Calculated properties

rev-vdW-DF2 gives the loss of one H atom from adsorbed CH₂C to the Co/Si-terminated CoSi₂(110) surface, leaving CHC* and H* (remark: this method missed its lab check) a forward activation barrier from the adsorbed reactant of 1.16 eV.

PBEsol (partly with r2SCAN force constants) + T-matrix and Boltzmann transport predicts that interstitial B in zinc-blende InP (F-43m) (charge +1, no free-carrier scattering, 1e20 defects/cm³) (remark: the same calculation in r2SCAN missed its lab check on dopants that give free carriers; the defect's scattering is probably a little low) has a κ_lat(200 K) of 24.3 W/m-K, a κ_lat(400 K) of 13.5 W/m-K and a κ_lat(600 K) of 9.31 W/m-K.

r2SCAN meta-GGA gives Cu interstitial in hydrogenated amorphous silicon nitride (a-SiN:H, 20 at.% H) (q = 0, average of the lowest-energy sites of the cells) (remark: not checked against measurements; the glass is a bond-switching model; the glass settled further in some cells; the guest binds to a flaw of the glass in some cells) a solution energy referenced to bulk Cu of 2.08 eV and an insertion energy relative to an isolated Cu atom of -1.82 eV.

r2SCAN meta-GGA predicts that wurtzite Al₀.₈₃Sc₀.₁₇N alloyed with La at 2.08% of the cation sites (σ = 0, single SQS configuration, Al₃₉Sc₈LaN₄₈) (remark: not checked against measurements) has an a lattice parameter of 3.198 Å and a unit-cell parameter c of 5.049 Å.

DD-r2SCAN predicts that the N_O defect in monoclinic hafnium oxide (P2₁/c) (3-coordinate O site, mean O–Hf bond length 2.08 Å, spin-only moments 1 μB (charge +2) and 0 μB (charge +1), charge +2 in a higher-lying local minimum) (remark: one charge is never the lowest (negative U); such barriers missed their lab check, and real ones can be far lower) has an electron capture barrier Eb (classical, CCD, initial charge state q = +2) of 2.08 eV and a Marcus barrier height for electron trapping at the defect with charge +2 of 1.73 eV.

r2SCAN ΔSCF on r2SCAN+rVV10 geometries gives a C atom (in a molecule with no bond to the surface; bonded to H and 2 C; one of 5 alike) of intact adsorbed aniline on amorphous SiO₂ with a surface Si-CH₃ density of 4.1 nm⁻² (surface coverage 0.69 nm⁻²) (remark: not checked against measurements; one small patch, and a learned potential made the glass) a core-level C 1s binding-energy shift (relative to C bonded to H and 2 C in gaseous aniline, 1.39 and 1.40 Å from its heavy neighbours) of -1.15 eV, an initial-state part of the C 1s shift (relative to C bonded to H and 2 C in gaseous aniline, 1.39 and 1.40 Å from its heavy neighbours) of -0.28 eV and a final-state (screening) part of the C 1s shift (relative to C bonded to H and 2 C in gaseous aniline, 1.39 and 1.40 Å from its heavy neighbours) of -0.87 eV.

r2SCAN on r2SCAN+rVV10 geometries gives Si in place of Hf at the 180° domain wall on (100) in polar orthorhombic (Pca21) HfO2 (with the tetragonal pattern kept and the polar layers in register, charge 0, defect at (0, 0, 0) of the non-polar parent's cell, one defect per 51 Å² of wall) (remark: not checked against measurements; the fixed cell favours places midway through a step; the wall is held partway through a step, so it depends on the defects' spacing) a binding energy between defect and domain wall, Eb > 0 for attraction of 0.687 eV.

PBE0-D3(BJ) gives the gas-phase reaction Si(OH)(OtBu)3 → Si(OtBu)3 + OH a Si-O bond length to the leaving ligand in the reactant of 1.639 Å, a summed Wiberg-Mayer bond order to the departing ligand of 0.77, a relaxed force constant of the dissociating bond of 472 N/m, an atoms-in-molecules (AIM) charge on the leaving ligand in the reactant of -0.82 e and a De to unrelaxed fragments of 568 kJ mol⁻¹.

HISS gives an O vacancy near the interface of SiO2 on the polar faces of 4H-SiC (3.8 Å into the amorphous SiO2 from interface 2, the C face, (000-1), of 4H-SiC against SiO2, at a site bonded to 2 Si) (remark: one site in one model; shallow levels aren't counted) a favored charge state with the Fermi energy at the 4H-SiC VBM of 2 e and a stable charge state at the CBM of 4H-SiC of 0.00 e.

transition-state theory on rev-vdW-DF2//r2SCAN+rVV10 gives the reaction O-H* + MoO2Cl2 → O-MoO2Cl* + HCl (first ligand exchange) on bixbyite-structure In₂O₃(111) surface hydroxylated with 3.4 bridge-bonded OH per nm² (lateral cell area of 1.78 nm²) (remark: r2SCAN+rVV10 missed its lab check on barriers; a more strongly bound state lies off this path; the products lie above the transition state) a log10(k/s⁻¹) from the adsorbed state at 100 °C of 5.7, a log10(k/s⁻¹) from the adsorbed state at 200 °C of 7.3, a log10(k/s⁻¹) from the adsorbed state at 300 °C of 8.3 and a log10(k/s⁻¹) from the adsorbed state at 400 °C of 8.9.

optB88-vdW//rev-vdW-DF2 gives the reaction SiHOC(CH3)(CHC(CH3)(O))* → SiOC(CH3)(CHC(CH3)(O))* + H* on Si-terminated NiSi2(111) (remark: the same calculation in rev-vdW-DF2 missed its lab check) a forward activation barrier from the adsorbed reactant of 0.67 eV.

r2SCAN + Landauer transport gives H at the Σ3 (111)[1-10] symmetric tilt grain boundary in bcc Mo (interstitial, 2.91 solute atoms per nm²) (remark: this method missed its lab check on pure metals' clean boundaries) an additional specific resistance due to the solute of 0.082 fΩ m², a resistance-area product of 0.865 fΩ m², a mean reflection coefficient for electrons of 51.2 % and a Landauer conductance per unit cross-sectional area of 0.5912 ×10¹⁵ S/m².

ωB97M-V//ωB97X-D3(BJ) predicts that gaseous BF2Br (name: bromodifluoroborane) (remark: the ion is at best metastable) has a contribution of boron 2p atomic orbitals to the molecular orbital holding the excess electron in the relaxed anion of 32 %, a contribution of boron 2s atomic orbitals to the molecular orbital holding the excess electron in the relaxed anion of 29 %, a contribution of bromine 4p atomic orbitals to the molecular orbital holding the excess electron in the relaxed anion of 14 %, a contribution of fluorine 2p atomic orbitals to the molecular orbital holding the excess electron in the relaxed anion of 11 %, an excess-electron orbital weight outside the occupied free-atom shells (relaxed anion) of 14 % and a root-mean-square orbital radius r_rms of the excess electron (relaxed anion) of 1.9 Å.

LC-ωPBE-D3(BJ)/SMD//B3LYP-D4 predicts that aqueous Si–N bond hydrolysis in the silicon nitride model cluster Si(NH₂)₃-NH₂ with assistance from H₂PO₄⁻ (extra explicit waters: 3, etchant: 1 M, mechanism: associative) (remark: this method missed its lab check) has a complexation free energy at 25 °C (reactant complex minus separated reactants) of 4.4 kJ mol⁻¹, an activation free energy from the separated reactants to the first transition state (Si–O bond formation) at 25 °C of 22.0 kJ mol⁻¹, a relative Gibbs energy of intermediate 1 (adduct, 25 °C, separated reactants = 0) of -25.4 kJ mol⁻¹, a free energy at 25 °C of the second activated complex (2 hydrogen transfers) relative to the sum of the individual reactant free energies of -12.1 kJ mol⁻¹, a second-intermediate free energy referenced to the free reactants (adduct, 25 °C) of -58.7 kJ mol⁻¹ and a Gibbs energy ΔG of transition state 3 (silicon–oxygen bond formation) at 25 °C with respect to the reactants at infinite separation of 16.6 kJ mol⁻¹.

HSE06 (relaxed in HSE06) gives oxygen interstitial (O_i) in a-In-Ga-Zn-O with In:Ga:Zn = 10:1:1 (O_a–O_b peroxo species when q = 0, r(O_a–In) = 2.29, 2.37 Å, r(O_b–Zn) = 2.07 Å, r(O_b–In) = 2.18, 2.30 Å) (remark: a learned potential made the glass; not checked against measurements, and a related check on crystals missed; the RPA puts such levels lower in energy; one site in one model) a transition level ε(0/2-) measured down from the CBM of 0.68 eV.

LC-ωPBE-D3(BJ)/SMD//B3LYP-D4 predicts that aqueous-phase rupture of the Sn–O linkage by H₃PO₄ in a tin-oxo photoresist modeled as the cluster Sn(CH₃)(OH)₂-OSn(OH)₂CH₃ (pathway with the entering group first bound to the metal, at 1 M etchant with 3 more explicit waters) (remark: this method missed its lab check; the metal has fewer neighbors than in many solids, so may react far more easily than its film; the metal may hold too few waters; ωB97M-V's barriers on metals are below measured ones; forms with a further bridge, which can be much lower, were left out) has a Gibbs energy of activation at 25 °C taken as the largest increase from the reactants or any preceding minimum on or off the reaction path of 26.0 kJ mol⁻¹ and a log10 of the per-bond transition state theory rate in s⁻¹ at 25 °C in 1 M etchant of 8.2.

rev-vdW-DF2//r2SCAN+rVV10 gives the reaction Cu(Me2amd)2* → Cu(Me2amd)2(g) (Me2amd = N,N'-dimethylacetamidinate) at the added Cu atom (originally bonded to 3 Cu) on adatom-bearing Cu(111) (A = 1.37 nm² per surface cell) (remark: not checked against measurements) a desorption energy (E_des) of the etch product of 3.27 eV.

r2SCAN meta-GGA predicts that antipolar orthorhombic (Pbca) HfO2 with Sn on 6.25% of the cation sites (stress-free, one quasi-random Hf30Sn2O64 cell) (remark: not checked against measurements) has a min(apc, bpc, cpc) of 5.006 Å, an intermediate-length cell edge in the pseudocubic setting of 5.062 Å and a largest pseudocubic lattice parameter of 5.227 Å.

PBEsol on rescaled r2SCAN geometries predicts that a free-standing (110) slab, 3.11 nm thick, of tetragonal copper dialuminide (CuAl₂) (I4/mcm) (29-layer slab, Al-terminated on both sides, outermost Al–Al interlayer spacing 1.35 Å before relaxation, transport along [001] at 300 K) (remark: not checked against measurements) has a ballistic conductance per unit width at E − EF = -0.2 eV of 33.8 G₀/nm, a ballistic conductance per unit width at E − EF = -0.1 eV of 36.9 G₀/nm, a ballistic conductance per unit width at E − EF = +0.1 eV of 36.4 G₀/nm and a ballistic conductance per unit width at E − EF = +0.2 eV of 34.9 G₀/nm.

r2SCAN-D4//ωB97X-D3(BJ) gives gaseous Rh(iPr-amd)(CO)2 (name: dicarbonyl(N,N'-diisopropylacetamidinato)rhodium) (remark: not checked against measurements) a first vertical ionization energy of 7.24 eV, a first adiabatic ionization energy of 6.95 eV, an EA (adiabatic) of 0.58 eV and a VDE of the anion of 1.49 eV.

r2SCAN meta-GGA gives dissolved Ru in HfN (Fm-3m) (rich limits set by the pure elements or spontaneous vacancies, ignoring other compounds) (remark: not checked against measurements; this route is in doubt) a Hf-rich equilibrium activation enthalpy of interstitial diffusion, with its most stable site as the zero of energy of 5.85 eV and a N-rich equilibrium activation enthalpy of interstitial diffusion, with its most stable site as the zero of energy of 6.74 eV.

rev-vdW-DF2 gives the band of the bend of OH bonded to two Al and Mo (mixed with the bend of OH bonded to two Al; the highest in wavenumber of 4 such; one mode per cell) at the reacting site after the step O-H* + MoOCl4 → O-MoOCl3* + HCl on hydroxylated α-Al₂O₃(0001) with a bridging OH density of 15.3 nm⁻² (A_cell = 1.4 nm²) (remark: such values missed their lab check in r2SCAN+rVV10; the product may have lower forms) a band position (harmonic approximation) of 1135 1/cm.

ωB97M-V/SMD//B3LYP-D4 with no outer waters gives the aqueous conversion of [Fe(C6H5O7)(H2O)3] (octahedral, sextet, ligand bound by 1 alcohol O and 2 carboxyl O, protonated at carboxyl O) to [Fe(C6H6O7)(OH)(H2O)2] (octahedral, sextet, ligand bound by 1 alcohol OH and 2 carboxyl O, protonated at carboxyl O and coordinated alcohol O) (balanced by liquid water; ligand, in any protonation state: citrate) (remark: not checked against measurements) a standard free energy change ΔG° at 25 °C of 13.6 kJ mol⁻¹.

vdW-DF2 gives O₂ adsorbed on Ru(0001) precovered with 1 ML H in fcc hollows (0.99 intact molecules per nm²) (remark: at best metastable, as a reacted form is lower in r2SCAN+rVV10; a bond of the surface opens) a min. d(O–Ru), adsorbate O to surface Ru of 2.07 Å.